Computed values

TaGeSi (I4mm, #107) / r2SCAN / phonon contribution to the basal-plane electrical resistivity at 300 K 9.083 μΩ·cm / phonon-limited electrical resistivity ρc at 300 K 12.60 μΩ·cm / electron-phonon coupling constant λ 0.288 / electron mean free path at 300 K 13.78 nm [experiment: TaGeSi (P6222): resistivity = 60 μΩ cm (298 K)]
Pt5Ag3 (R-3m, #166), fixed Pt5Pd3 cell / r2SCAN / phonon contribution to the basal-plane electrical resistivity at 300 K 6.117 μΩ·cm / phonon-limited electrical resistivity ρc at 300 K 7.930 μΩ·cm / electron-phonon coupling constant λ 0.229 / electron mean free path at 300 K 13.60 nm
BaCu2Ni (R3m, #160), fixed BaIr2Ni cell / PBEsol / phonon contribution to the basal-plane electrical resistivity at 300 K 8.425 μΩ·cm / phonon-limited electrical resistivity ρc at 300 K 43.19 μΩ·cm / electron-phonon coupling constant λ 0.207 / electron mean free path at 300 K 12.05 nm
fcc gold, [001] axis strained uniaxially by +1.5% / r2SCAN (remark: doubtful: the k-mesh, or the interpolation on it, may be too coarse) / phonon contribution to the basal-plane electrical resistivity at 300 K 2.876 μΩ·cm / phonon-limited electrical resistivity ρc at 300 K 2.922 μΩ·cm / electron-phonon coupling constant λ 0.212 / electron mean free path at 300 K 30.57 nm [experiment: unstrained Au (Fm-3m): resistivity = 2.2 μΩ cm (bulk value), resistivity = 2.4 μΩ cm (bulk value), electron–phonon coupling constant = 0.13 (femtosecond pump-probe reflectivity)]
TiVAl6 (P4/mmm, #123) / r2SCAN / phonon contribution to the basal-plane electrical resistivity at 300 K 17.74 μΩ·cm / phonon-limited electrical resistivity ρc at 300 K 23.67 μΩ·cm / electron-phonon coupling constant λ 0.112 / electron mean free path at 300 K 14.87 nm
Sc6Ga2N (Fm-3m), +0.5% biaxial strain in the (001) plane / r2SCAN / phonon contribution to the basal-plane electrical resistivity at 300 K 76.22 μΩ·cm / phonon-limited electrical resistivity ρc at 300 K 76.12 μΩ·cm / electron-phonon coupling constant λ 0.471 / electron mean free path at 300 K 2.732 nm
Mg2ScZn6 (P6/mmm), on the lattice of Mg2TiZn6 / PBEsol / phonon contribution to the basal-plane electrical resistivity at 300 K 19.10 μΩ·cm / phonon-limited electrical resistivity ρc at 300 K 15.65 μΩ·cm / electron-phonon coupling constant λ 0.495 / electron mean free path at 300 K 6.308 nm
AuCu6Zn (P4/mmm, #123), fixed NiCu6Zn cell / PBEsol / phonon contribution to the basal-plane electrical resistivity at 300 K 2.990 μΩ·cm / phonon-limited electrical resistivity ρc at 300 K 2.555 μΩ·cm / electron-phonon coupling constant λ 0.149 / electron mean free path at 300 K 29.73 nm
Ba4SbP (P4/mmm), on the lattice of Ba4AsP / r2SCAN / phonon contribution to the basal-plane electrical resistivity at 300 K 73.56 μΩ·cm / phonon-limited electrical resistivity ρc at 300 K 65.64 μΩ·cm / electron-phonon coupling constant λ 0.278 / electron mean free path at 300 K 6.079 nm
Zr4InC2Se (P-6m2, #187) / r2SCAN / phonon contribution to the basal-plane electrical resistivity at 300 K 14.77 μΩ·cm / phonon-limited electrical resistivity ρc at 300 K 40.06 μΩ·cm / electron-phonon coupling constant λ 0.151 / electron mean free path at 300 K 17.20 nm
Mg2Sn (dimagnesium stannide) (P63/mmc, #194), fixed Mg2Ga cell / PBEsol / phonon contribution to the basal-plane electrical resistivity at 300 K 6.718 μΩ·cm / phonon-limited electrical resistivity ρc at 300 K 7.576 μΩ·cm / electron-phonon coupling constant λ 0.422 / electron mean free path at 300 K 14.76 nm
HfZr4Zn (P4/mmm, #123) / r2SCAN / phonon contribution to the basal-plane electrical resistivity at 300 K 61.72 μΩ·cm / phonon-limited electrical resistivity ρc at 300 K 152.2 μΩ·cm / electron-phonon coupling constant λ 1.400 / electron mean free path at 300 K 1.573 nm
Ca4CuZn (P4/mmm, #123), fixed Ca4AuZn cell / r2SCAN / phonon contribution to the basal-plane electrical resistivity at 300 K 24.00 μΩ·cm / phonon-limited electrical resistivity ρc at 300 K 16.71 μΩ·cm / electron-phonon coupling constant λ 0.387 / electron mean free path at 300 K 8.465 nm
Ti2RhC (P63/mmc, #194) / r2SCAN / phonon contribution to the basal-plane electrical resistivity at 300 K 12.25 μΩ·cm / phonon-limited electrical resistivity ρc at 300 K 27.24 μΩ·cm / electron-phonon coupling constant λ 0.244 / electron mean free path at 300 K 10.13 nm
Hf4SiC2P (P-6m2, #187) / r2SCAN / phonon contribution to the basal-plane electrical resistivity at 300 K 27.49 μΩ·cm / phonon-limited electrical resistivity ρc at 300 K 109.6 μΩ·cm / electron-phonon coupling constant λ 0.396 / electron mean free path at 300 K 6.017 nm
Mg2LaSi2 (P4/mmm) / PBEsol / phonon contribution to the basal-plane electrical resistivity at 300 K 15.39 μΩ·cm / phonon-limited electrical resistivity ρc at 300 K 31.66 μΩ·cm / electron-phonon coupling constant λ 0.241 / electron mean free path at 300 K 12.62 nm